Formula, Symmetry, System, Method, Remark, Result
amorphous-phase Ti72W18N10, -, "rapidly cooled from the melt, vibrations excluded", LDA + Kubo-Greenwood on PBEsol geometries, the same calculation in r2SCAN missed its lab check on glasses; a learned potential made the glass, residual resistivity 147 μΩ cm
a-InGaZnO4 model prepared by cooling at 270 K/ps, -, "Zn atom (with a share of the trapped electrons; neighbours O at 1.98, 2.17 and 2.20 Å; nearest metal In at 2.58 Å; 1.57 Å from the defect) at an O vacancy with one H 3.0 Å away (charge -1; as H on metal; the missing O was bonded to 1 In, 1 Ga and 1 Zn; the metals nearest to the vacant site are Zn at 1.6 Å, In at 2.0 Å, Ga at 2.5 Å, Zn at 3.1 Å and Zn at 3.5 Å)", r2SCAN meta-GGA, "such values missed their lab check; a learned potential made the glass; it may ionize in a larger cell; metals trap two of the electrons, and in HSE06 such forms are almost never as stable as charge +1; includes a lasting rearrangement of the glass", quadrupole coupling C_Q of ⁶⁷Zn -25.5 MHz; field-gradient asymmetry η 0.53
amorphous In-Ga-Zn oxide (In:Ga:Zn = 2:3:1), -, "O atom (bonded to 2 In, 1 Ga and 1 Zn; to 1 In, 2 Ga and 1 Zn without the defect; 3.51 Å from the defect) at interstitial H (charge +1; as a hydroxyl; nearest metals Ga at 2.5 Å, In at 2.6 Å, Zn at 2.7 Å, In at 2.8 Å and Ga at 2.8 Å)", HSE06 on r²SCAN geometries, such values missed their lab check; a learned potential made the glass, quadrupole coupling C_Q of ¹⁷O -3.17 MHz
monoclinic hafnia, P2_1/c, "W in an interstitial position (W_i), μ_tot(q = +6) = 0 μB, μ_tot(q = +5) = 1 μB", HISS, an unsure charge correction; this method missed its lab check, transition level above valence band (+6/+5) 1.28 eV; transition level below conduction band (+6/+5) 5.30 eV
CH3NC(CH3)NCH2 on Ru(10-15) with 3.0 preadsorbed O atoms per nm², -, simulation cell of 1.35 nm² in the surface plane, RPBE//rev-vdW-DF2, the same calculation in rev-vdW-DF2 missed its lab check on clean surfaces, adsorption energy (negative if bound) -1.20 eV; change in adsorption energy from the clean surface (positive if weaker) 1.11 eV
TMS-capped α-cristobalite SiO2(101) with 2.4 nm⁻² OSi(CH3)3 and 2.4 nm⁻² OH, -, "recoil ejection of Si(CH3)3 from the surface, T = 0 K, supercell area 1.63 nm², one trajectory following a 9.128 eV outward normal recoil of the whole Si(CH3)3 species, with its Si atom 2.25 Å deeper than the topmost atom and 1 Si–O bond to the surface", r²SCAN molecular dynamics, -, greatest force pulling the Si(CH3)3 back 4.24 eV/Å; rise of the Si(CH3)3 at the greatest force 0.560 Å; angle of its flight from the normal (as the Si(CH3)3 comes clear) 17 degrees; kinetic energy of its lateral motion (as the Si(CH3)3 comes clear) 0.13 eV; kinetic energy of its rotation and vibration (as the Si(CH3)3 comes clear) 0.34 eV; kinetic energy of the slab (as the Si(CH3)3 comes clear) 1.31 eV
Ga-site vacancy close to the SiO2/GaN(1-100) interface, -, "1.5 Å into the GaN from interface 2, site bonded to 4 N", r2SCAN meta-GGA, one site in one model; not converged with the cell's size; the same calculation in HSE06 missed its lab check, transition level above valence band of GaN (-2/-3) 2.14 eV
GeO2-covered Ge(001), -, "interstitial H (charge +1; 0.1 Å into the amorphous GeO2 from the interface; nearest its centre are H at 0.0 Å, O at 1.0 Å and O at 1.8 Å) in a stack", PBEsol on HSE06 geometries, atoms' shifts narrowly missed their lab check; one small model of the interface, "initial-state Ge 2p binding-energy shift caused by the defect (one atom 3.0 Å from the defect's centre, the higher in value of 2 sorts there) 0.55 eV; initial-state O 1s binding-energy shift caused by the defect (one atom 3.0 Å from the defect's centre) 0.57 eV; initial-state O 1s binding-energy shift caused by the defect (one atom 3.5 Å from the defect's centre) 0.35 eV; initial-state O 1s binding-energy shift caused by the defect (one atom 3.6 Å from the defect's centre) 0.66 eV; initial-state Ge 2p binding-energy shift caused by the defect (mean over 2 atoms 3.7 Å from the defect's centre) 0.32 eV; initial-state Ge 2p binding-energy shift caused by the defect (one atom 3.8 Å from the defect's centre, the 3rd highest in value of 3 sorts there) 0.17 eV"
HF* → F* + H* bond scission on Si-terminated Mo3Si (110) pre-covered with 8.9 F nm⁻², -, simulation cell of 1.35 nm² in the surface plane, r²SCAN+rVV10//rev-vdW-DF2, not checked against measurements; the surface itself rearranges, reaction energy (each species adsorbed separately) -0.48 eV
ordered Hf0.5Zr0.5O2, Pc, "W-La pair (WHf–LaHf), polar orthorhombic phase, Hf and Zr in alternate (001) planes, charge -2, spin 3/2, about C1 symmetry, nucleus: O with 2 Zr at 2.06 to 2.19 Å, 1 W at 2.16 Å and 1 La at 2.47 Å, 2.16 Å from the atom with the most spin", HSE06 hybrid DFT, -, principal ¹⁷O hyperfine value (smallest in size) -0.79 MHz; principal ¹⁷O hyperfine value (middle in size) -3.95 MHz; principal ¹⁷O hyperfine value (largest in size) -6.39 MHz; core-polarization part of the isotropic ¹⁷O hyperfine coupling 1.17 MHz
NF3/hexagonal La2O3(0001) (clean), -, "molecular adsorption, coverage 0.83 nm⁻²", RPBE-D3//r²SCAN+rVV10, "not checked against measurements; at best metastable, as a reacted form is lower in r2SCAN+rVV10", adsorption energy (negative if bound) -0.15 eV
ScCl3 + Ga(CH3)3 → Sc(CH3)Cl2 + Ga(CH3)2Cl (gas-phase ligand exchange), -, -, ωB97X-D3(BJ), -, Sc-Cl distance (reacting bond in the first reactant) 2.27 Å; Sc-Cl Mayer bond order (reacting bond in the first reactant) 1.09; Hirshfeld charge on the Sc in the first reactant 0.70 e; Ga-C distance (reacting bond in the second reactant) 1.97 Å; Ga-C Mayer bond order (reacting bond in the second reactant) 1.03; Hirshfeld charge on the Ga in the second reactant 0.52 e
amorphous Ga-Zn-O with Ga:Zn = 1:2, -, "Ga atom (with a share of the trapped electrons; neighbours O at 1.86, 1.87 and 1.89 Å; nearest metal Ga at 2.62 Å; 1.69 Å from the defect) at an O vacancy (charge 0; the missing O was bonded to 3 Ga and 1 Zn; nearest metals Ga at 1.6 Å, Ga at 1.7 Å, Ga at 2.1 Å, Zn at 2.4 Å and Ga at 3.1 Å)", LAK ΔSCF on r²SCAN geometries, not checked against measurements; a learned potential made the glass, core-level Ga 2p binding-energy shift (relative to its element's mean in the defect-free film) -0.27 eV
individual Sb adatom on a bare (100)-oriented cubic TaN substrate with structural distortion, -, -, transition-state theory on r²SCAN+rVV10 with rev-vdW-DF2's prefactor, "this method missed its lab check on barriers; the program warned about an electronic state; the slab's magnetism may be an artefact; a soft, vacancy-free slab, unlike the real crystal", rate per path of hopping in the second easiest direction (25 °C) 550 s⁻¹; rate per path of hopping in the second easiest direction (100 °C) 43000 s⁻¹; rate per path of hopping in the second easiest direction (250 °C) 6.1e+06 s⁻¹; rate per path of hopping in the second easiest direction (400 °C) 9.5e+07 s⁻¹
bare AlN(10-10), -, "Si atom (in SiH3; bonded to 3 H, and to N of the surface) of the adsorbed product of the step SiH3(NiPr2) → SiH3* + NiPr2*, coverage 1.08 per nm²", r²SCAN ΔSCF on r²SCAN+rVV10 geometries, not checked against measurements; the product may have lower forms, core-level Si 2p3/2 binding-energy shift (relative to Si bonded to 3 H and N in gaseous SiH3(NiPr2)) -0.12 eV; initial-state part of the Si 2p3/2 shift (relative to Si bonded to 3 H and N in gaseous SiH3(NiPr2)) 1.47 eV; final-state (screening) part of the Si 2p3/2 shift (relative to Si bonded to 3 H and N in gaseous SiH3(NiPr2)) -1.59 eV
amorphous In-Ga-Zn-O (In:Ga:Zn = 2:1:3), -, "O atom (neighbours Zn at 1.83 Å (which has 3 O), Zn at 1.96 Å (4 O), Zn at 2.02 Å (4 O), In at 2.40 Å (6 O); 2.82 Å from the defect) at an O vacancy (charge +2; the missing O was bonded to 1 Ga and 3 Zn; nearest metals Zn at 2.2 Å, Ga at 2.2 Å, Zn at 2.2 Å, Zn at 2.6 Å and Ga at 3.2 Å), smeared by 1 eV, energy axis anchored to the peak position measured for ZnO", r²SCAN with a full core hole, not checked against measurements; a learned potential made the glass; includes a lasting rearrangement of the glass, peak cross-section of the O K-edge absorption (1st of 5 peaks) 0.95 Mb; peak cross-section of the O K-edge absorption (2nd of 5 peaks) 0.87 Mb; peak cross-section of the O K-edge absorption (3rd of 5 peaks) 0.53 Mb; peak cross-section of the O K-edge absorption (4th of 5 peaks) 0.39 Mb; peak cross-section of the O K-edge absorption (5th of 5 peaks) 0.45 Mb